First-principles data

CH3NHC(a) → CH3NC(a) + H(a) on the Cu(111) facet; rev-vdW-DF2; dTS(N-H), breaking bond 1.44 Å; absolute value of the transition-state imaginary frequency, frozen slab 1466 cm⁻¹; Bader charge on the adsorbate in the transition state (net) -0.42 e; ΔE_ZPE‡ for the forward reaction -0.22 eV
CNH2(ads) → CNH(ads) + H(ads) on C54-TiSi2(131) (Si/Ti termination, a < b < c); rev-vdW-DF2; dTS(N-H), breaking bond 1.40 Å; absolute value of the transition-state imaginary frequency, frozen slab 1262 cm⁻¹; Bader charge on the adsorbate in the transition state (net) -1.43 e; ΔE_ZPE‡ for the forward reaction -0.21 eV
the reaction NH* + O* → OH* + N* on Si-terminated NiSi2(111); rev-vdW-DF2; dTS(N-H), breaking bond 1.28 Å; transition-state H–O distance for the bond being formed 1.25 Å; absolute value of the transition-state imaginary frequency, frozen slab 1139 cm⁻¹; Bader charge on the adsorbate in the transition state (net) -2.66 e; ΔE_ZPE‡ for the forward reaction -0.11 eV
surface reaction NH3* + Cl* → NH2* + HCl* on the Ru/Si-terminated (110) surface of CsCl-type RuSi; rev-vdW-DF2; dTS(N-H), breaking bond 1.93 Å; transition-state H–Cl distance for the bond being formed 1.34 Å; absolute value of the transition-state imaginary frequency, frozen slab 145 cm⁻¹; Bader charge on the adsorbate in the transition state (net) -0.62 e; ΔE_ZPE‡ for the forward reaction -0.14 eV